First-principles data

hybrid DFT (HSE06) gives monoclinic Ba2CaMgCd2Bi2As2 (Cm, no. 8) a calculated min. direct gap of 0.681 eV.
hybrid DFT (HSE06) gives Pb3Ge2O7 (R-3c) (on the lattice of Pb3Si2O7) a calculated min. direct gap of 2.782 eV.